crystal & symmetry & system & functional & result \\
\hline
Y2Ge2Te5 & P-3m1 & on the lattice of Sc2Ge2Te5 & rev-vdW-DF2 & mean distance to the nearest neighbour 2.937 Å; mean distance from the Y site to its 6 nearest neighbours 3.036 Å \\
Pb2SnTiO6 & P4/mmm & - & DFT-PBEsol & volume 12.8 Å³ per atom \\